Computed values

compound	case	theory	remark	activation barrier from the adsorbed state [eV]
clean TiN(100) surface	reaction Mo(cht)(CO)3 → C10H7MoO3* + H* (by C-H scission, on the surface's metal atoms; Mo(cht)(CO)3 = tricarbonyl(cycloheptatriene)molybdenum) at a full inhibitor layer of 3-hexyne (bound by hexyne → C6H9* + ½ H2; 2.8 per nm²), less one molecule per cell,, lateral cell area: 1.78 nm²	r2SCAN+rVV10	not checked against measurements; from a constrained structure, not a true saddle; its electronic state is in doubt; other bonds change too	1.57
O-precovered Mo(110) (θ = 0.5 ML, threefold hollows, 2×1 structure)	reaction MoCl5 → MoCl4* + Cl* at a full inhibitor layer of butanethiol (bound by BuSH → C4H9S* + ½ H2; 5.0 per nm²), less one molecule per cell,, lateral cell area: 1.82 nm²	optB88-vdW//r2SCAN+rVV10	not checked against measurements; an unconfirmed saddle; the adsorbed precursor is ionized, so this holds only at about one per cell; the reference layer relaxed to a lower form	0.20